DFT results

orthorhombic LaRu2Sb2 [Fmmm, #69] / r2SCAN / a 6.295 Å / lattice parameter b 6.292 Å / lattice constant c 11.12 Å / ρ 8.811 g/cm³ / avg. NN distance r_NN 2.756 Å / La–neighbour distance averaged over the 16 closest atoms 3.521 Å
Zr2TiNi9 [P4/mmm], neutral Zr-on-Ni antisite (site 3 of 4), 48-atom cell, from the pure elements / r2SCAN / E_f 2.31 eV
hexagonal V2AlN [P6_3/mmc, #194], neutral aluminum monovacancy (v_Al), 32 atoms/cell / PBEsol / average DOS within approximately ±0.4 eV of the Fermi level 0.678 states/eV per atom
trigonal IrCo2 [P-3m1, #164], nickel-on-cobalt substitution (Ni_Co) (site 4 of 4), 12.5% Ni doping / r2SCAN (remark: not the ground state) / average DOS within approximately ±0.4 eV of the Fermi level 0.865 states/eV per atom / spin polarization around the Fermi energy -33.66 % / net μ_spin per cell 15.29 Bohr magnetons / largest on-site spin moment 2.057 Bohr magnetons